Calculated properties

| Crystal | Space group | Case | Method | Remark | Result |
|---|---|---|---|---|---|
| β-silicon carbide | - | substitutional B on the C site neighboring substitutional P on the Si site (B_C–P_Si), ground-state structure at each charge state q | DD-r2SCAN | not checked against measurements | lowest principal value of the elastic dipole (positive if it expands the crystal) (charge +1, Fermi level at the valence band top) -2.7 eV; middle principal value of the elastic dipole (positive if it expands the crystal) (charge +1, Fermi level at the valence band top) 5.9 eV; highest principal value of the elastic dipole (positive if it expands the crystal) (charge +1, Fermi level at the valence band top) 6.8 eV |
| o-hafnia | No. 29 | substitutional C on the O site neighboring an O-site vacancy (C_O–V_O), in the energetically most favorable arrangement on its migration route | r2SCAN meta-GGA | a rival form or path lies close; not checked against measurements | lowest principal value of the elastic dipole (positive if it expands the crystal) (charge 0) -5.1 eV; middle principal value of the elastic dipole (positive if it expands the crystal) (charge 0) 9.2 eV; highest principal value of the elastic dipole (positive if it expands the crystal) (charge 0) 14.6 eV |